DFT results

a-InGaZnO (In:Ga:Zn = 1:1:4), Zn atom (with a share of the trapped electrons; neighbours O at 2.03, 2.14, 2.21 and 2.49 Å; nearest metal Zn at 2.58 Å; 1.62 Å from the defect) at an O vacancy (charge 0; the missing O was bonded to 3 Zn; nearest metals Zn at 1.6 Å, Zn at 1.7 Å, Zn at 2.1 Å, Zn at 3.0 Å and Zn at 3.0 Å) by LAK on r2SCAN geometries (remark: such values missed their lab check; a learned potential made the glass) → quadrupole coupling C_Q of ⁶⁷Zn 17.0 MHz, field-gradient asymmetry η 0.63
the aqueous cleavage of the Si-Si bond of SiH(OH)-Si on an edge of a ten-atom cage cut from silicon and capped with H, as on a (100) face (a cluster model of silicon) by HF with H3O⁺, 3 further explicit waters, etchant at 1 mol/L, its parts already together, associative path by r2SCAN-D4/SMD//B3LYP-D4 (remark: this method missed its lab check) → Gibbs energy of the reactant complex relative to the separated reactants (25 °C) 21.0 kJ/mol, Gibbs energy of the first transition state relative to the separated reactants (Si-F forms and H transfer, 25 °C) 73.0 kJ/mol, Gibbs energy of the intermediate relative to the separated reactants (adduct, 25 °C) 67.9 kJ/mol, Gibbs energy of the second transition state relative to the separated reactants (Si-Si breaks and 2 H transfers, 25 °C) 102.6 kJ/mol, Gibbs energy of the product complex relative to the separated reactants (25 °C) -60.1 kJ/mol
α-Al2O3 in R-3c, Mg on Al's site next to Zn on Al's site, in its lowest form at each charge by DD-r2SCAN (remark: the supercell may bias an open shell's anisotropy; not checked against measurements) → slope of the formation energy with tensile biaxial strain in the (001) plane (charge -1, Fermi level at the valence band top) -381 meV/%, slope of the formation energy with tensile strain under uniaxial stress along [100] (charge -1, Fermi level at the valence band top, minimum over orientations) -145 meV/%, slope of the formation energy with tensile strain under uniaxial stress along [100] (charge -1, Fermi level at the valence band top, maximum over orientations) -123 meV/%
clean monoclinic ZrO2(-111) slab, O atom (in C4H9O; bonded to C, and to Zr of the surface; accepting an H bond from O) of reacted tBuOH (split into C4H9O (on Zr) and H (on O)), at a coverage of 0.75/nm² by PBEsol ΔSCF on r2SCAN+rVV10 geometries (remark: its lab check passed, but had no case like this; other products may be lower) → core-level O 1s binding energy (from the vacuum level of the adsorbate-free surface, calibrated to one measured line) 535.87 eV, core-level O 1s binding-energy shift (relative to the substrate's own line) 0.53 eV